{"formula": "K2AlF5", "sg": "P4/mmm, no. 123", "case": "(1 0 1) facet, KF-terminated, with 2 F beneath, from the bulk band edges", "xc": "r2SCAN meta-GGA", "EA [eV]": -0.29}
{"formula": "La2Pd2O5", "sg": "P42/m, no. 84", "case": "Pd_La center", "xc": "HSE06 hybrid DFT", "remark": "further charges may be stable", "(−/0) CTL above the VBM [eV]": 0.65, "(−/0) CTL below the CBM [eV]": 2.22}
{"formula": "CdZnSe2", "sg": "P-4m2, no. 115", "case": "Ni_Zn center", "xc": "r²SCAN+rVV10 with HSE06 band edges", "zero-phonon line for electron capture in charge state +1 [eV]": 1.66, "Franck–Condon shift for electron capture at charge +1 [eV]": 0.23, "mean phonon energy ħω for electron capture at q = +1 [meV]": 20, "lower bound on the HR factor for electron capture at charge +1": 11.7, "classical activation energy for non-radiative electron capture by a centre of charge +1 [eV]": 2.15, "emission peak energy for radiative electron capture in charge state +1 [eV]": 1.42}
{"formula": "BaMg5Bi4", "sg": "P-3m1, no. 164", "case": "K_Ba center", "xc": "HSE06 hybrid DFT", "(−/0) CTL above the VBM [eV]": 0.00, "(−/0) CTL below the CBM [eV]": 0.59}
{"formula": "8H-ZnS", "sg": "P63mc, no. 186", "case": "(21-30) facet, terminated by ZnS (out of Zn3S3), with Zn2S2 (out of Zn3S3) and Zn2S2 beneath, from the bulk band edges", "xc": "r2SCAN meta-GGA", "EA [eV]": 3.63, "lab value": "ZnS (cubic, F-43m): electron affinity 3.9 eV (298 K)"}
{"formula": "cubic BN", "case": "(V_B–V_N) defect complex", "xc": "PBE0", "remark": "v_N can rearrange into a lower defect", "binding energy of the complex (positive means attraction) for V_B⁰ + V_N²⁺ ⇌ (V_B–V_N)²⁺ [eV]": 3.13, "binding energy of the complex (positive means attraction) for V_B⁰ + V_N⁺ ⇌ (V_B–V_N)⁺ [eV]": 2.62, "binding energy of the complex (positive means attraction) for V_B⁻ + V_N⁺ ⇌ (V_B–V_N)⁰ [eV]": 3.05, "binding energy of the complex (positive means attraction) for V_B²⁻ + V_N⁺ ⇌ (V_B–V_N)⁻ [eV]": 3.47}
{"formula": "AgCuIn2S4", "sg": "I-42m, no. 121", "case": "In_Cu center, under the most favorable growth conditions for the defect", "xc": "r²SCAN with HSE06 band edges", "remark": "further charges may be stable", "formation energy (EF = Eg/2) [eV]": 0.46}
{"formula": "Mg3CdS4", "sg": "P-43m", "case": "(110) surface, ending in Mg2S2 over MgCdS2, from the bulk band edges", "xc": "HSE06 hybrid DFT", "EA [eV]": 3.26}